{"formula": "Mg4AuBi", "sg": "Pmc21", "xc": "DFT (r2SCAN)", "volume-specific absorption cross-section σ_abs/V of a small sphere in H₂O (400–700 nm) [μm²/μm³]": 12, "volume-specific absorption cross-section σ_abs/V of a small sphere in H₂O (700–1350 nm) [μm²/μm³]": 4.8}
{"formula": "Ti3Au4In", "sg": "P4/mmm", "xc": "DFT (r2SCAN)", "volume-specific absorption cross-section σ_abs/V of a small sphere in H₂O (400–700 nm) [μm²/μm³]": 18, "volume-specific absorption cross-section σ_abs/V of a small sphere in H₂O (700–1350 nm) [μm²/μm³]": 5.2}
{"formula": "Co3CrN4", "sg": "I-42m, #121", "xc": "DFT (r2SCAN)", "volume-specific absorption cross-section σ_abs/V of a small sphere in H₂O (400–700 nm) [μm²/μm³]": 17, "volume-specific absorption cross-section σ_abs/V of a small sphere in H₂O (700–1350 nm) [μm²/μm³]": 4.9}
{"formula": "ordered NbW0.8Mo0.2", "sg": "P4/mmm, #123", "xc": "DFT (r2SCAN)", "volume-specific absorption cross-section σ_abs/V of a small sphere in H₂O (400–700 nm) [μm²/μm³]": 12, "volume-specific absorption cross-section σ_abs/V of a small sphere in H₂O (700–1350 nm) [μm²/μm³]": 4.0}
{"formula": "LaPtGa2", "sg": "Cmcm", "xc": "DFT (r2SCAN)", "volume-specific absorption cross-section σ_abs/V of a small sphere in H₂O (400–700 nm) [μm²/μm³]": 18, "volume-specific absorption cross-section σ_abs/V of a small sphere in H₂O (700–1350 nm) [μm²/μm³]": 6.4}
{"formula": "Ba5InI4", "sg": "I4/m", "xc": "r²SCAN+rVV10", "volume-specific absorption cross-section σ_abs/V of a small sphere in H₂O (400–700 nm) [μm²/μm³]": 28, "volume-specific absorption cross-section σ_abs/V of a small sphere in H₂O (700–1350 nm) [μm²/μm³]": 16}
{"formula": "Zn5GaAl6", "sg": "P2/m, #10", "xc": "DFT (r2SCAN)", "volume-specific absorption cross-section σ_abs/V of a small sphere in H₂O (400–700 nm) [μm²/μm³]": 4.3, "volume-specific absorption cross-section σ_abs/V of a small sphere in H₂O (700–1350 nm) [μm²/μm³]": 1.0}
{"formula": "MgHf2Ga9", "sg": "P4/mmm, #123", "xc": "DFT (r2SCAN)", "volume-specific absorption cross-section σ_abs/V of a small sphere in H₂O (400–700 nm) [μm²/μm³]": 9.2, "volume-specific absorption cross-section σ_abs/V of a small sphere in H₂O (700–1350 nm) [μm²/μm³]": 2.9}